Q: What does r2SCAN+rVV10 give for Fm-3m BaTe(100) on R3m GeTe(11-20)?
A: The work of separation is 0.404 J/m², the minimum atom–atom distance between film and substrate is 2.85 Å and the interface dipole potential is -0.901 eV.

Q: What does r2SCAN+rVV10 give for trigonal hafnium disulfide (0001) on top of monoclinic hafnium triselenide (001)?
A: The work of separation is 0.263 J/m², the minimum atom–atom distance between film and substrate is 3.50 Å and the interface dipole potential is 0.101 eV.

Task: estimate the r2SCAN+rVV10 result for hexagonal scandium diboride (10-11) on top of cubic calcium oxide (100) (remark: this method failed a lab check: work of separation).
Answer: work of separation 0.735 J/m²

Task: estimate the r2SCAN+rVV10 result for Fm-3m KCl(100) on Fm-3m RbF(100).
Answer: work of separation 0.193 J/m², minimum atom–atom distance between film and substrate 2.92 Å and interface dipole potential 0.506 eV

Q: What does r2SCAN+rVV10 give for osmium(0001) deposited on W-terminated tungsten carbide-structured tungsten carbide (0001)?
A: The work of separation is 6.19 J/m², the W_adh (upper limit 2 × metal surface energy) is 6.19 J/m², the wetting angle is 45.7 ° and the separation between the metal and substrate slabs is 2.27 Å.

Q: What does r2SCAN+rVV10 give for Fd-3m YIr2(110) on P-6m2 TaN(10-10)?
A: The work of separation is 2.97 J/m², the minimum atom–atom distance between film and substrate is 2.03 Å and the work function of YIr2 minus that of TaN is -0.770 eV.

Q: What does r2SCAN+rVV10 give for trigonal hafnium disulfide (0001) on top of hexagonal gallium(II) sulfide (0001)?
A: The work of separation is 0.291 J/m², the minimum atom–atom distance between film and substrate is 3.70 Å and the interface dipole potential is 0.0386 eV.

Task: estimate the r2SCAN+rVV10 result for Fm-3m Na2Te(111) on R-3m Ba3V2O8(0001).
Answer: work of separation 0.608 J/m², minimum atom–atom distance between film and substrate 2.29 Å and interface dipole potential 1.90 eV

Q: What does r2SCAN+rVV10 give for grossite calcium dialuminate (110) on top of monoclinic CaGa4O7(110), coincidence cell 2?
A: The work of separation is 3.05 J/m², the minimum atom–atom distance between film and substrate is 1.74 Å and the interface dipole potential is -0.185 eV.

Task: estimate the r2SCAN+rVV10 result for Fm-3m BaF2(111) on Imma MgB7(001), fit 2.
Answer: work of separation 1.11 J/m², minimum atom–atom distance between film and substrate 1.47 Å and interface dipole potential -2.11 eV

Task: estimate the r2SCAN+rVV10 result for hexagonal tungsten diselenide (0001) on top of cubic beryllium selenide (110).
Answer: work of separation 0.232 J/m², minimum atom–atom distance between film and substrate 3.49 Å and interface dipole potential 0.0352 eV

Q: What does r2SCAN+rVV10 give for Fm-3m Pt(100) on Fm-3m Co2MnGa(100), fit 2?
A: The work of separation is 5.98 J/m², the minimum atom–atom distance between film and substrate is 2.56 Å and the work function of Pt minus that of Co2MnGa is 1.38 eV.

Q: What does r2SCAN+rVV10 give for P-4m2 CdZnTe2(112) [zincblende (110)] on Immm Rb2PtS2(011)?
A: The work of separation is 0.389 J/m², the minimum atom–atom distance between film and substrate is 2.50 Å and the interface dipole potential is 2.70 eV.

Task: estimate the r2SCAN+rVV10 result for Fm-3m Pb(111) on Fm-3m Cs2GeF6(111) (remark: this method failed a lab check: work of separation).
Answer: work of separation 0.196 J/m²

Task: estimate the r2SCAN+rVV10 result for orthorhombic platinum silicide (100) on top of B1 magnesium oxide (100) (remark: this method failed a lab check: work of separation).
Answer: work of separation 1.26 J/m²

Task: estimate the r2SCAN+rVV10 result for P63/mmc CuAlO2(10-10) on P42/mnm TiO2(100).
Answer: work of separation 1.52 J/m², minimum atom–atom distance between film and substrate 1.81 Å and interface dipole potential -0.946 eV

Q: What does r2SCAN+rVV10 give for cubic sodium chloride (100) on top of tetragonal silver aluminum sulfide (101), coincidence cell 2?
A: The work of separation is 0.341 J/m², the minimum atom–atom distance between film and substrate is 2.25 Å and the interface dipole potential is -1.70 eV.

Q: What does r2SCAN+rVV10 give for monoclinic zirconium trisulfide (001) on top of cubic gallium arsenide (110)?
A: The work of separation is 0.264 J/m², the minimum atom–atom distance between film and substrate is 3.38 Å and the interface dipole potential is 0.0376 eV.

Q: What does r2SCAN+rVV10 give for orthorhombic Cu2SnTe3(010) on top of cubic sodium chloride (100) (remark: this method failed a lab check: work of separation)?
A: The work of separation is 0.168 J/m².

Task: estimate the r2SCAN+rVV10 result for B1 magnesium oxide (100) on top of NaCl-type thulium nitride (100).
Answer: work of separation 0.608 J/m², minimum atom–atom distance between film and substrate 2.59 Å and interface dipole potential -0.315 eV

Q: What does r2SCAN+rVV10 give for rhombohedral Pt3Te4(0001) on top of trigonal CaO2H2(0001) (remark: this method failed a lab check: work of separation)?
A: The work of separation is 0.243 J/m².

Q: What does r2SCAN+rVV10 give for cubic sodium fluoride (100) on top of orthorhombic AlInN2(010) [wurtzite (10-10)]?
A: The work of separation is 0.654 J/m², the minimum atom–atom distance between film and substrate is 2.27 Å and the interface dipole potential is -1.75 eV.

Task: estimate the r2SCAN+rVV10 result for orthorhombic zinc monoantimonide (100) on top of tetragonal AlGaAs2(001) [zincblende (100)].
Answer: work of separation 0.710 J/m², minimum atom–atom distance between film and substrate 2.39 Å and interface dipole potential 0.434 eV

Task: estimate the r2SCAN+rVV10 result for V(110) on La2SiO5(100) (X1 oxyorthosilicate structure) (remark: this method failed a lab check: a work of adhesion's change between two substrates).
Answer: work of separation 1.59 J/m², W_adh (upper limit 2 × metal surface energy) 1.59 J/m² and wetting angle 117 °